Simulation summary

When Fe on the Sc site (FeSc) in double perovskite Ca2ScSbO6 is calculated with r2SCAN with HSE06 band edges (remark: further charges may be stable), the emission FWHM at 300 K for hole capture in charge state -1 is 0.63 eV. When the (11-20) surface of Zn3GaAlSe6 in R3 (ending in Se (out of Zn2Se3) over Zn, from the bulk band edges) is calculated with DFT-HSE06, the E_vac − E_CBM is 3.76 eV. We ran r2SCAN with HSE06 band edges on Al on the Si site (AlSi) in monoclinic Cu2HgSiSe3S in Cm (under the most favorable growth conditions for the defect) and found that its defect formation energy of the 0 charge state for EF at the valence band edge is 1.03 eV and its defect formation energy of the -1 charge state for EF at the valence band edge is 1.08 eV. We ran DFT-HSE06 on Cl migration by the vacancy mechanism in Ga2O3 in C2/m (β-phase, on O's site, paired with a vacancy of O, charge +3) (remark: The guest and the vacancy have formal charges of one sign, so they may repel, and be kept together only by the definition) and found that its migration energy (Em) parallel to [0 1 0] is 1.93 eV and its highest saddle-point energy for solute jumps is 1.33 eV. When orthorhombic Y3ZrN4 in Cmmm is calculated with DFT-r2SCAN, the computed electronic band gap is 0.00 eV. We ran DFT-HSE06 on a native Sc interstitial (Sc_i) in cubic Sc2O3 and found that its ε(0/-) − Ev is 5.61 eV and its Ec − ε(0/-) is 0.11 eV. When a Ga monovacancy (VGa) in monoclinic GaNbO4 in C2/m (under the most favorable growth conditions for the defect) is calculated with r2SCAN with HSE06 band edges, the formation energy with the Fermi level at midgap is 3.78 eV. When a native F interstitial (F_i) in orthorhombic CaF2 is calculated with r2SCAN with HSE06 band edges, the luminescence band width at 300 K for capture of an electron by the defect with charge 0 is 1.09 eV. We ran r2SCAN with HSE06 band edges on Si on the Al site (SiAl) in monoclinic YAl3N4 in Cm (Wyckoff site 2a, (x, y, z) = (0.24, 0, 0.89), atomic chemical potentials minimizing the defect formation energy) and found that its formation energy with the Fermi level at midgap is -0.24 eV. When monoclinic AuSBr in P21/c is calculated with r2SCAN+rVV10, the energy above the hull (EAH) is 18 meV per atom, the cohesive energy per atom is 2.91 eV/atom, the crystal density is 6.92 g/cc and the energy of formation including the spin-orbit interaction is -0.127 eV/atom. When the (10-10) surface of NiAs-type BaO (Ba-terminated, with 2 O beneath) is calculated with DFT-r2SCAN, the isotropic surface stress f (tensile positive) is 0.8 N/m. We ran r2SCAN+rVV10 on the (010) surface of orthorhombic Sb2Te2S in Pnma (Sb2Te2S-terminated, with Sb2Te2S beneath, from the bulk band edges) and found that its E_vac − E_CBM is 4.38 eV.